Computed values

Within r2SCAN, rubidium chromium molybdenum nitride (Rb$_2$CrMoN$_4$) (No. 146) is found to have an in-plane (ab) electron effective mass of 0.71 m0 and an electron effective mass along the c axis of 0.58 m0.
VKTeO$_5$ (No. 14) was studied in r2SCAN, where its band gap pressure coefficient equals -46.4 meV/GPa, its computed band gap volume deformation potential equals 1.38 eV, its computed dE_g^dir/d ln V equals 1.43 eV and its inverse volume compressibility equals 29.7 GPa.
Within r2SCAN, Ir-193 Mossbauer data on lanthanum iridium platinum nitride (La$_6$IrPt$_2$N) (No. 14) is found to have an Ir isomer shift δ (vs. Ir metal) of 3.96 mm/s.
palladium telluride (Pd$_5$Te) (No. 12) was studied in r2SCAN, where its real permittivity ε′ at 633 nm equals -7.0 and its ε$_2$ at 633 nm equals 20.